O-vacancy defect in a-In-Ga-Zn-O of metal composition In:Ga:Zn = 1:3:6 (atomic) (averaged over 3 sites whose O site has 1 Ga and 2 Zn neighbours, Fermi energy at the CBM, μ taken from ½O2) was studied in HSE06 (remark: a learned potential made the glass; not checked against measurements; some of its traps are shallow in r2SCAN, and may ionise in a larger cell), where its energy required to form the defect in charge state 0 equals 3.32 eV.

CHCCHCHCC adsorbed on Mo(111) was studied in RPBE//rev-vdW-DF2 (remark: the same calculation in rev-vdW-DF2 missed its lab check), where its formation energy w.r.t. CH4(g) + H2(g) equals 6.65 eV.

Within HSE06, interstitial O in amorphous In-Ga-Zn-O with an In:Ga:Zn atomic ratio of 2:1:3 (at a site where it rests at charge 0 as a peroxide ion, with O bonded to Zn at 1.99 Å, Zn at 2.01 Å, Zn at 2.41 Å, and O bonded to Zn at 2.05 Å, Zn at 2.18 Å, In at 2.27 Å, Fermi level at the conduction band minimum, against ½O2) (remark: a learned potential made the glass; not checked against measurements, and a related check on crystals missed; a single hole may be bound too weakly; one site in one model) is found to have an energy required to form the defect in charge state -1 of 0.61 eV.

Within rev-vdW-DF2, atomic Si adsorbed on Si-terminated tetragonal MoSi2(112) precovered with 12.1 O per nm² (1.24 nm² of surface per periodic cell) (remark: this method missed its lab check on clean surfaces; the surface itself rearranges; the layer rearranges into a higher form than its reference, and a lower one may exist; the layer has a lower arrangement that the search missed; may include a further rebuilding of the surface) is found to have a formation energy w.r.t. SiH4(g) + H2(g) of 1.05 eV and an adsorption energy difference from the bare surface (positive if weaker) of 1.24 eV.

Within r²SCAN+rVV10//rev-vdW-DF2, Ir(CH3C(O)CHC(CH2)O)(CO)2 adsorbed on Si-terminated IrSi(011) (axes b < a < c) (remark: the same calculation in rev-vdW-DF2 missed its lab check; a bond is so stretched that an adsorbate may be little more than its pieces) is found to have a ΔE_form (ref. Ir(s), CH4(g), H2O(g), H2(g)) of 7.69 eV.

Within r²SCAN+rVV10//rev-vdW-DF2, the SiH2Cl adsorbate on (021)-oriented C49 TiSi2 terminated by its Si plane (lattice constants a < c < b) (remark: the same calculation in rev-vdW-DF2 missed its lab check) is found to have a ΔEf (vs. SiH4(g), HCl(g), H2(g)) of -1.84 eV.

Within optB86b-vdW on r²SCAN geometries, a neutral tantalum vacancy defect in tetragonal N3Ta4 (No. 139) (alloy with ordered site occupancies) (remark: not checked against measurements) is found to have an E_f (bulk Ta reference) of 1.06 eV.

adsorbed CH3CHCH on Al-terminated RuAl(100) was studied in optB88-vdW//rev-vdW-DF2 (remark: the same calculation in rev-vdW-DF2 missed its lab check), where its formation energy w.r.t. CH4(g) + H2(g) equals 2.51 eV.